Calculated properties

A C atom (bonded to H and 2 C, and to Ir of the surface; one of 4 alike) of intact adsorbed aniline on (2×2) phase of fcc-site O on Ir(111) at 1/4 ML coverage (0.98 nm⁻² coverage) was studied in RPBE ΔSCF on r2SCAN+rVV10 geometries (remark: not checked against measurements; a bond of the surface opens), where its core-level C 1s binding-energy shift (relative to C bonded to H and 2 C in gaseous aniline, a mean over 4 such atoms, after adding the adsorbate-free surface's work function) equals 0.07 eV.
Within r2SCAN+rVV10, the reaction Sc* + F* + Si(CH3)3(OCH3)(g) → Sc(OCH3)* + SiF(CH3)3(g) at a top Sc atom (originally bonded to 6 F) on ScF3(100) (6-fold coordinated site) (lateral cell area of 1.62 nm²) (remark: not checked against measurements) is found to have a ligand-uptake reaction energy of -0.23 eV.
Ta at the Σ9 (221)[1-10] symmetric tilt grain boundary in fcc Rh (substituting for Rh, 1.15 solute atoms per nm²) was studied in DFT (r2SCAN), where its minimum Ta-Rh distance equals 2.64 Å, its Bader partial charge on the Ta solute equals 1.64 e and its segregation-induced normal expansion of the grain boundary, relative to the undecorated boundary equals 0.02 Å.
Within DFT (r2SCAN), a Ga atom (bonded to 5 O; 4.00 Å from the defect) at interstitial H (charge -1; as H on metal; nearest metals Ga at 1.6 Å, Ga at 2.1 Å, In at 2.9 Å, Ga at 3.0 Å and Ga at 3.0 Å) in amorphous ternary oxide containing indium and gallium in a mole ratio of 1 to 5 (remark: such values missed their lab check; a learned potential made the glass; usually not the lowest form at this charge) is found to have a ⁷¹Ga NMR quadrupolar coupling parameter C_Q of -23.7 MHz and an asymmetry parameter η of the electric field gradient tensor of 0.63.
Within PBEsol on HSE06 geometries, interstitial H (charge +1; 3.3 Å into the amorphous SiO2 from the interface; nearest its centre are H at 0.0 Å, O at 1.0 Å and Si at 2.3 Å) in a stack of a-Al2O3 on a-SiO2 (remark: atoms' shifts narrowly missed their lab check; one small model of the interface) is found to have an initial-state O 1s binding energy shift due to the defect, for a single atom 1.0 Å from the defect centre of 3.90 eV, an initial-state Si 2p core-electron binding energy shift (ΔCEBE) induced by the defect on one atom lying 2.3 Å from its centre, the lower in value of 2 classes at that radius of 1.70 eV, a defect-induced Si 2p XPS binding energy shift in the initial-state approximation for the one atom of the higher-valued of 2 types located 2.3 Å from the center of the defect of 1.76 eV, an initial-state O 1s binding energy shift due to the defect, for a single atom 2.3 Å from the defect centre of 1.42 eV, an initial-state O 1s binding energy shift due to the defect, for a single atom 2.5 Å from the defect centre of 1.23 eV and an initial-state O 1s binding energy shift due to the defect, for a single atom 3.1 Å from the defect centre of 1.23 eV.
Within PBEsol on rescaled r2SCAN geometries, decohesion between adjacent (10-10) planes in beryllium oxide in P6_3mc (wurtzite, cleaved across the 1.56 Å interlayer spacing, mixed Be/O termination on both faces) (remark: not checked against measurements) is found to have an ideal work of separation to form two surfaces relaxed with (1×1) periodicity of 2.93 J/m^2, an ideal work of separation W_sep to create two unrelaxed surfaces of 4.69 J/m^2 and a maximum traction under rigid separation (estimated at the r2SCAN peak-traction opening) of 40.2 GPa.
Within hybrid DFT (HSE06), the complex formed by Sc replacing Zr and Ta replacing Zr in baddeleyite (zirconia) (charge +1, spin 1/2, about C1 symmetry, nucleus: O with 1 Sc at 2.06 Å and 2 Zr at 2.07 to 2.12 Å, 2.84 Å from the atom with the most spin) is found to have a ¹⁷O A_iso of -6.77 MHz, an anisotropic ¹⁷O hyperfine coupling constant b (A∥ = a + 2b) of -6.84 MHz, an electric quadrupole interaction constant eQV_zz/h of O-17 of 0.87 MHz, a η_Q of 0.89, a net unpaired spin inside the atomic Voronoi polyhedron of 0.039 electrons and a l = 0 projected spin population in the atom's PAW sphere of 0.001 electrons.
Ba replacing Hf in monoclinic hafnium oxide in P2_1/c (charge -1, spin 1/2, about C1 symmetry, nucleus: Hf with 7 O at 1.98 to 2.33 Å, 2.28 Å from the atom with the most spin) was studied in DD-PBE0 on HSE06 geometries (remark: this charge is never the stable one; the isotropic part lacks core polarization), where its ¹⁷⁷Hf isotropic hyperfine parameter a_iso equals -19.4 MHz and its axial part (A∥ − A_iso)/2 of the ¹⁷⁷Hf hyperfine tensor equals -0.61 MHz.
Within r2SCAN+rVV10//rev-vdW-DF2, Ti(N(CH3)2)2Cl2 adsorbed on Si/Ti-terminated C54-TiSi2(131) (axes a < b < c) (remark: the same calculation in rev-vdW-DF2 missed its lab check on binding energies) is found to have a ΔG_ads (harmonic approximation, 200 °C, 10 Pa) of -1.82 eV, a ΔG_ads (harmonic approximation, 300 °C, 10 Pa) of -1.46 eV and a ΔG_ads (harmonic approximation, 400 °C, 10 Pa) of -1.11 eV.
Within harmonic transition-state theory on optB88-vdW//rev-vdW-DF2, the reaction Al(N(CH3)2)(Me-amd)* → Al(N(CH3)2)* + Me-amd* on Al-terminated Ni2Al3(10-11) (Me-amd: N,N'-dimethylacetamidinate) (remark: the same calculation in rev-vdW-DF2 missed its lab check on barriers) is found to have a log10(k_1/s⁻¹), forward step, T = 200 °C of 4.9, a log10(k_1/s⁻¹), forward step, T = 300 °C of 6.5, a log10(k_1/s⁻¹), forward step, T = 400 °C of 7.6 and a log10(k_rev/s⁻¹) at 300 °C, per site at unit coverages of 5.5.
the reaction SiH3Cl* → SiH3* + Cl* on Ru/Si-terminated CsCl-type RuSi(110) precovered with 13.4 O per nm² (0.97 nm² cell) was studied in optB88-vdW//rev-vdW-DF2 (remark: the same calculation in rev-vdW-DF2 missed its lab check on clean surfaces' barriers; the surface itself rearranges; the layer rearranges into a lower form than its reference; it may split as it lands; the layer has a lower arrangement that the search missed; the barrier may be too high, as the path starts above the reactants' lowest state; counts from the reactant's rearranged layer; the top may be too high, as its layer is in a higher form than the reactant's; may include a further rebuilding of the surface), where its E_a from the adsorbed reactant equals 2.81 eV.
Within r2SCAN-D4/SMD//B3LYP-D4, B-O bond cleavage in the borosilicate glass cluster model B(OH)F-OSi(OH)3 by HF together with H3PO4 in aqueous solution (reactants plus 3 explicit H2O, preformed etchant complex conc. 1 M, associative mechanism) (remark: this method missed its lab check; rough, as its top isn't a saddle) is found to have an effective activation Gibbs energy at 25 °C (maximum rise above the lowest preceding minimum, reactants included) of 50.0 kJ mol⁻¹ and a log₁₀(k_TST/s⁻¹) per bond (25 °C, [preassociated etchant] = 1 M) of 4.0.
An O atom (bonded to 4 Zn; 2.71 Å from the defect) at an O vacancy with one H 2.1 Å away (charge -1; as H on metal; the missing O was bonded to 1 Ga and 2 Zn; the metals nearest to the vacant site are Ga at 1.4 Å, Zn at 1.7 Å, Zn at 1.7 Å, Zn at 2.9 Å and Ga at 3.2 Å) in amorphous Ga-Zn oxide (Ga:Zn = 1:5) was studied in HSE06 on r2SCAN geometries (remark: such values missed their lab check; a learned potential made the glass; metals trap two of the electrons, and in HSE06 such forms are almost never as stable as charge +1), where its C_Q (e²qQ/h) of ¹⁷O equals 1.53 MHz.
the elementary step CH2NHC* → CHNHC* + H* at the Co/Si-terminated (110) surface of CoSi2 was studied in r2SCAN+rVV10//rev-vdW-DF2 (remark: not checked against measurements), where its Δ_rE for separately adsorbed species equals -0.10 eV.
Within DFT (r2SCAN), t-phase Hf0.5Zr0.5O2 (space group P42/nmc) with 6.25 cation% Al and 6.25 cation% Ta (-2% biaxial strain relative to the polar phase's (001) plane, lowest-energy orientation for this phase, one Hf14Zr14Al2Ta2O64 SQS cell) (remark: the same calculation in r2SCAN+rVV10 missed its lab check; the tetragonal cell is distorted, and is tetragonal only on average) is found to have an energy referenced to the polar Pca21 film of 10.7 meV per formula unit.
Within DFT (r2SCAN), (10-10) cleavage through a layer of interstitial Cu in gallium nitride in P6_3mc (hexagonal wurtzite, copper at 1.51 atoms per nm² or 1 per 4 primitive cells in the plane, uncharged cell, split between atomic planes 1.84 Å apart exposing Ga and N on both surfaces, Cu on the relaxed free surface after separation) is found to have a Bader charge on Cu of 0.21 e, a minimum Cu-N distance of 1.899 Å, a Cu height above the topmost host atom of 1.36 Å and an atomic magnetic moment of copper of 0.26 Bohr magnetons.
Within RPBE//rev-vdW-DF2, Cu(acac) adsorbed on Al/Cu-terminated θ-CuAl2(101) (acac: acetylacetonate) (remark: the same calculation in rev-vdW-DF2 missed its lab check; some starts fell apart, so it may be short-lived) is found to have a formation energy referenced to solid Cu and gas-phase CH4, H2O and H2 of 5.28 eV.
interstitial-type O defect near the boundary of non-crystalline Al2O3 on non-crystalline InGaZn4O7 (0.3 Å deep in the amorphous Al2O3 measured from interface #2, number of Al bonds 3 for charge 0 e and 3 for charge -2 e) was studied in hybrid DFT (HSE06) (remark: one site in one model; the defect moves or rebonds away from this site), where its integrated spin density in charge state 0 equals 0.00 Bohr magnetons, its O–Al bond length, the shortest bond of the O atom, in charge state 0 equals 1.757 Å and its atomic charge of O in the intrinsic atomic orbital basis, charge state 0 equals -0.89 e.
Within G0W0@ωB97X-D3(BJ)//ωB97X-D3(BJ), gaseous i-C3F7OCH3 (name: heptafluoroisopropyl methyl ether) is found to have a binding energy of occupied level 13 counted down from the HOMO, degenerate levels counted once of 17.7 eV, a binding energy of occupied level 14 counted down from the HOMO, degenerate levels counted once of 18.9 eV and a binding energy of occupied level 15 counted down from the HOMO, degenerate levels counted once of 20.0 eV.
Within DD-r2SCAN, the complex formed by P replacing C and Ti replacing Si in 4H-silicon carbide (lowest-energy configuration for each charge state) (remark: not checked against measurements) is found to have a charge-state +1 relaxation volume, Fermi level pinned to the valence band edge of 15.2 Å3, a relaxation volume of the defect with charge +1, electron chemical potential at the CBM of 15.7 Å3, a slope of defect formation energy vs. (001) biaxial tensile strain, charge state +1, Fermi level at VBM of -590 meV/% and a strain sensitivity of the charged-state formation energy at the VBM, q = +1, uniaxial tensile stress along [100], signed per unit tensile strain of -235 meV/%.
The etch step (*Ge)2GeF2 + HF(g) + HF(g) → (*Ge)GeF3 + *GeH + HF(g) (HF breaking the Ge-Ge back bond, with a second HF as the proton's relay; once the site has reacted with 1 HF) on Ge(111) surface with each topmost Ge atom bonded to one H atom (periodic slab with a lateral area of 1.25 nm²) was studied in HSE06-D3(BJ)//r2SCAN+rVV10 (remark: not checked against measurements), where its ΔE_ads of the co-adsorbed reactant pair (negative if favorable) equals -0.86 eV, its E_rxn (non-interacting products minus non-interacting reactants) equals 0.05 eV, its energy of the adsorbed products relative to the separated reactants equals -0.25 eV and its desorption energy of the gas-phase product equals 0.30 eV.
Within DFT (r2SCAN), boron arsenide in F-43m (constant hydrostatic P = 4 GPa, tension ∥ [111], other σ_ij relaxed, σ and ε referenced to the state under P alone) is found to have a tensile stress (true) at 15% extension of 32.7 GPa, a tensile stress (true) at 17.5% extension of 32.3 GPa and a tensile stress (true) at 20% extension of 28.3 GPa.
Within hybrid DFT (HSE06), V_Si near the interface of HfO2 over SiO2 on Si(110) (0.8 Å into the Si from interface 1, the upper (110) face of Si against SiO2, at a site bonded to 1 O + 3 Si) (remark: one site in one model; one charge is only metastable; includes a wider rearrangement of the stack; this method missed its lab check) is found to have a (+2/+1) charge transition level above the Si VBM of -0.11 eV, a trap depth below the Si conduction band, +2/+1 transition of 1.24 eV, a trap energy E_T − E_V for the +2/+1 transition, with respect to the a-SiO2 valence band of 3.43 eV, a trap depth below the conduction band of amorphous SiO2, +2/+1 transition of 4.04 eV, a trap energy E_T − E_V for the +2/+1 transition, with respect to the a-HfO2 valence band of 2.74 eV and a trap depth below the conduction band of amorphous HfO2, +2/+1 transition of 2.81 eV.
Zr on Cd's site in zinc-blende CdTe in F-43m (net spin 0 μB at charge +2 and 1 μB at charge +1) was studied in hybrid DFT (HSE06) (remark: such barriers missed their lab check, and real ones can be far lower), where its classical barrier for electron capture at charge state +2 (configuration-coordinate diagram) equals 0.17 eV, its Marcus activation energy for electron capture by the defect in charge state +2 equals 0.17 eV, its classical thermal barrier for hole capture from the 1D configuration-coordinate model, starting charge state +1 equals 0.41 eV and its hole capture barrier from Marcus theory (initial charge state +1) equals 0.36 eV.
Within r2SCAN+rVV10, the band of the C-N stretch of N bonded to C and Mo (mixed with the Mo-N stretch of N bonded to C and Mo; the higher in wavenumber of 2 such; one mode per cell) at the reacting site after the step N-H* + Mo(NtBu)2(NMe2)2 → N-Mo(NtBu)2(NMe2)* + HNMe2 on β-Si3N4(0001) surface terminated with 6.0 NH2 and 6.0 NH per nm² (lateral cell size 1.5 nm²) (remark: the product may have lower forms) is found to have a mean length of the bonds involved in the stretch of 1.437 Å, a Cartesian spring constant between the bonded atoms along the internuclear axis of 16.5 eV/Å² and an assigned motion's contribution to the vibrational band of 50 %.
Within DFT-PBEsol, a single chromium atom on the (111) face of aluminum (remark: the same calculation in r2SCAN+rVV10 missed its lab check on metal adatoms) is found to have an E_ads (vs. isolated atom, negative = bound) of -2.277 eV.
An added O atom (bonded to 1 Si at 1.62 Å and 2 Hf at 2.14 to 2.30 Å; 0.3 Å into the amorphous SiO2 from the interface) at interstitial O (charge -2; 0.3 Å into the amorphous SiO2 from the interface) in a stack of a-HfO2 on a-SiO2 was studied in r2SCAN ΔSCF on HSE06 geometries (remark: atoms' shifts narrowly missed their lab check; one small model of the interface; includes a wider rearrangement of the stack; atoms move off their sites; includes this model's interface dipole), where its O 1s core-level shift with respect to the mean binding energy in the interior of a-HfO2 without the defect equals 0.55 eV.
A Ga atom (with a share of the trapped electrons; neighbours O at 1.84, 1.89 and 2.00 Å; nearest metal Ga at 2.47 Å; 1.57 Å from the defect) at an O vacancy (charge 0; the missing O was bonded to 2 Ga; nearest metals Ga at 1.6 Å, Ga at 1.7 Å, Ga at 2.6 Å, In at 3.3 Å and In at 3.5 Å) in amorphous ternary oxide containing indium and gallium in a mole ratio of 1 to 2 was studied in DFT (r2SCAN) (remark: such values missed their lab check; a learned potential made the glass), where its ⁷¹Ga NMR quadrupolar coupling parameter C_Q equals 31.4 MHz and its asymmetry parameter η of the electric field gradient tensor equals 0.54.
An ordered alloy with Si substituting for 1 of 8 Ga atoms in gallium arsenide in F-43m (F-43m Ga7SiAs8 cell, zero net charge, (111)[11-2] shear deformation with all other strains free to relax) was studied in RPBE, where its true shear stress τ at γ = 42% equals 4.51 GPa.
Within ωB97M-V/C-PCM//B3LYP-D4, water-induced Ta–O bond scission in aqueous TaO(OH)2-OTaO(OH)2 (a molecular model of Ta2O5) (1 additional explicit water molecule(s), neat water, hydrolysis pathway) (remark: this method missed its lab check; in ωB97M-V/SMD it lies below a neighboring minimum, so is no barrier from that side; includes the metal's uptake of water; the metal may hold too few waters; forms with a further bridge, which can be much lower, were left out) is found to have a Gibbs energy of activation Δ‡G from separated reactants (tantalum–oxygen bond cleavage, T = 25 °C) of -3.6 kJ mol⁻¹.
A P antisite on the Ga site in gallium phosphide (charge -1, spin 1/2, about C3v symmetry, nucleus: Ga with 4 P at 2.35 to 2.36 Å, 6.93 Å from the atom with the most spin, mean of 3 alike) was studied in hybrid DFT (HSE06) (remark: rough, as it's sensitive to the k-mesh; the isotropic part lacks core polarization), where its ⁶⁹Ga A-tensor eigenvalue of least magnitude equals 20.9 MHz, its ⁶⁹Ga A-tensor eigenvalue of intermediate magnitude equals 21.0 MHz and its gallium-69 hyperfine parameter along the principal axis of strongest coupling equals 24.0 MHz.
a bilayer of α-In2Se3-type Al2Te3 (fourfold side up) on α-In2Se3-type Al2Te3 (fourfold side down) in AbBcA BcAaB stacking (sites lettered from the bottom, anions in capitals) was studied in r2SCAN+rVV10 (remark: not checked against measurements), where its interlayer spacing d (between the facing atomic planes) equals 3.502 Å, its interlayer shear phonon frequency with the layers treated as rigid equals 11.9 cm-1 and its rigid-layer compressional mode frequency equals 19.8 cm-1.